DFT results

Compound, Symmetry, Case, Theory, Result
Cr5C2Se, P1, -, r2SCAN, theoretical density 6.04 g/cc; energy above the lowest-energy combination of other phases 128 meV atom⁻¹; cohesive energy (E_coh) 4.45 eV atom⁻¹; DOS at the Fermi level 0.40 per eV per atom
monoclinic O2SnSr, C2/c, -, r2SCAN, net magnetic moment μ 0.0 Bohr magnetons per atom
monoclinic hafnium carbonate (Hf(CO3)2), P2_1/c, -, r²SCAN+rVV10, formation enthalpy -2.2 eV atom⁻¹
rhombohedral Fe2GaGe8Mg11Mn7O40Rh, R3m, -, r²SCAN+U, computed minimum direct energy gap 1.54 eV
hexagonal vanadium monoxide (VO), P6_3/mmc, (10-10) surface plane, r2SCAN, ionization potential (IP) 4.0 eV
triclinic F7PbSc, P-1, -, HSE06, computed minimum direct energy gap 4.85 eV
Ti2Si2O7, P21/c, -, r²SCANh, "r2SCANh band gap 2.44 eV; Eg,dir − Eg (r2SCANh) 0.04 eV"
monoclinic iron vanadate (FeVO4), Cc, -, r²SCAN+U, ferromagnetic stabilization energy relative to the lowest competing magnetic order -110 meV per magnetic atom
monoclinic Ba2C2Os, C2/m, -, r2SCAN, cell volume per atom 23 Å³ per atom
trigonal Cu4SnTe4, P-3m1, -, r²SCAN+rVV10, net magnetic moment μ 0.0 Bohr magnetons per atom
LiMn4O8, Cm, -, r²SCAN+U, formation enthalpy -1.9 eV atom⁻¹
tetragonal AlFe2Sn, P4/nmm, -, r2SCAN, theoretical density 6.58 g/cc; energy above the lowest-energy combination of other phases 111 meV atom⁻¹; cohesive energy (E_coh) 4.10 eV atom⁻¹; DOS at the Fermi level 0.58 per eV per atom